Simulation summary

r2SCAN+rVV10 with HSE06 band edges gives trigonal Pr2O3(0001) deposited on cubic ZnS(111)B, coincidence cell 2 (remark: 4f levels left out) a ΔEv (Pr2O3 relative to ZnS) of -0.743 eV and a ΔEc (Pr2O3 relative to ZnS) of 1.05 eV. r2SCAN+rVV10 with HSE06 band edges gives cubic CaO(100) deposited on cubic BaTe(100) a ΔEv (CaO relative to BaTe) of -1.88 eV and a ΔEc (CaO relative to BaTe) of 1.39 eV. r2SCAN+rVV10 with HSE06 band edges predicts that rhombohedral KNdS2(10-14) deposited on cubic Ge(110) (remark: 4f levels left out) has a ΔEv (KNdS2 relative to Ge) of -2.29 eV and a ΔEc (KNdS2 relative to Ge) of 0.110 eV. r2SCAN+rVV10 with HSE06 band edges predicts that I4/mmm Cs2HgO2(110) on F-43m GaAs(110) has a ΔEv (Cs2HgO2 relative to GaAs) of -1.35 eV and a ΔEc (Cs2HgO2 relative to GaAs) of 0.748 eV. r2SCAN+rVV10 with HSE06 band edges gives Fm-3m PbSe(100) on P-4m2 AlGaAs2(100) [zincblende (110)] a ΔEv (PbSe relative to AlGaAs2) of 0.233 eV and a ΔEc (PbSe relative to AlGaAs2) of -1.21 eV. r2SCAN+rVV10 with HSE06 band edges gives rock-salt MgO(100) deposited on tetragonal MgF2(100) a ΔEv (MgO relative to MgF2) of 4.53 eV and a ΔEc (MgO relative to MgF2) of 1.59 eV. r2SCAN+rVV10 with HSE06 band edges predicts that cubic ZnS(110) deposited on tetragonal CuInS2(110) has a ΔEv (ZnS relative to CuInS2) of -0.965 eV and a ΔEc (ZnS relative to CuInS2) of 1.25 eV. r2SCAN+rVV10 with HSE06 band edges gives fluorite CaF2(110) deposited on orthorhombic Sb2S3(100) a ΔEv (CaF2 relative to Sb2S3) of -3.60 eV and a ΔEc (CaF2 relative to Sb2S3) of 4.11 eV. r2SCAN+rVV10 with HSE06 band edges gives orthorhombic CaB2O4(001) deposited on cubic CsCl(110) a ΔEv (CaB2O4 relative to CsCl) of -1.16 eV and a ΔEc (CaB2O4 relative to CsCl) of -0.526 eV. r2SCAN+rVV10 with HSE06 band edges gives wurtz-stannite Cu2ZnSiS4(010) deposited on rhombohedral GeSb2Te4(0001) a ΔEv (Cu2ZnSiS4 relative to GeSb2Te4) of -1.12 eV and a ΔEc (Cu2ZnSiS4 relative to GeSb2Te4) of 1.35 eV. r2SCAN+rVV10 with HSE06 band edges predicts that P63mc AlN(11-20) on Cm AlGa3N4(010) [wurtzite (11-20)] has a ΔEv (AlN relative to AlGa3N4) of -0.638 eV and a ΔEc (AlN relative to AlGa3N4) of 1.27 eV. r2SCAN+rVV10 with HSE06 band edges predicts that trigonal CaMg2As2(10-11) deposited on cubic GaAs(110) has a ΔEv (CaMg2As2 relative to GaAs) of 0.118 eV and a ΔEc (CaMg2As2 relative to GaAs) of 0.654 eV. r2SCAN+rVV10 with HSE06 band edges predicts that cubic GaSb(111)A deposited on paraelectric BaAl2O4(0001) has a ΔEv (GaSb relative to BaAl2O4) of 4.37 eV and a ΔEc (GaSb relative to BaAl2O4) of -0.646 eV. r2SCAN+rVV10 with HSE06 band edges predicts that cubic Li2AgSb(110) deposited on tetragonal CuInSe2(110) has a ΔEv (Li2AgSb relative to CuInSe2) of 1.18 eV and a ΔEc (Li2AgSb relative to CuInSe2) of 1.10 eV. r2SCAN+rVV10 with HSE06 band edges gives Pnma YCuS2(100) on I4mm BaSrTi2O6(110) [perovskite (100)] a ΔEv (YCuS2 relative to BaSrTi2O6) of 2.58 eV and a ΔEc (YCuS2 relative to BaSrTi2O6) of 1.93 eV. r2SCAN+rVV10 with HSE06 band edges predicts that rock-salt KI(100) deposited on tetragonal CuAlS2(103) has a ΔEv (KI relative to CuAlS2) of -1.15 eV and a ΔEc (KI relative to CuAlS2) of 0.430 eV. r2SCAN+rVV10 with HSE06 band edges predicts that tetragonal CdSnP2(110) deposited on tetragonal CuInSe2(110) has a ΔEv (CdSnP2 relative to CuInSe2) of -0.0737 eV and a ΔEc (CdSnP2 relative to CuInSe2) of 0.384 eV. r2SCAN+rVV10 with HSE06 band edges predicts that cubic GeTe(111) deposited on cubic InP(111)B, coincidence cell 3 has a ΔEv (GeTe relative to InP) of 0.603 eV and a ΔEc (GeTe relative to InP) of -0.497 eV. r2SCAN+rVV10 with HSE06 band edges predicts that rhombohedral CaPtF6(11-20) deposited on cubic CsF(100) has a ΔEv (CaPtF6 relative to CsF) of -1.51 eV and a ΔEc (CaPtF6 relative to CsF) of -4.21 eV. r2SCAN+rVV10 with HSE06 band edges gives cubic MgS(100) deposited on cubic FeS2(100) a ΔEv (MgS relative to FeS2) of -0.437 eV and a ΔEc (MgS relative to FeS2) of 1.16 eV. r2SCAN+rVV10 with HSE06 band edges predicts that Fddd RuAl2(001) on P-3m1 CaO2H2(0001) has a ΔEv (RuAl2 relative to CaO2H2) of 2.45 eV and a ΔEc (RuAl2 relative to CaO2H2) of -3.10 eV. r2SCAN+rVV10 with HSE06 band edges predicts that Pnma Ca2GeO4(010) on Fm-3m CaF2(110) has a ΔEv (Ca2GeO4 relative to CaF2) of 2.62 eV and a ΔEc (Ca2GeO4 relative to CaF2) of -1.42 eV. r2SCAN+rVV10 with HSE06 band edges predicts that wurtz-stannite Cu2MgSiS4(010) deposited on trigonal BaMg2As2(0001) has a ΔEv (Cu2MgSiS4 relative to BaMg2As2) of -0.829 eV and a ΔEc (Cu2MgSiS4 relative to BaMg2As2) of 0.705 eV. r2SCAN+rVV10 with HSE06 band edges gives tetragonal AgIn5Se8(001) deposited on orthorhombic Sr2In2O5(100) a ΔEv (AgIn5Se8 relative to Sr2In2O5) of -0.578 eV and a ΔEc (AgIn5Se8 relative to Sr2In2O5) of -1.70 eV.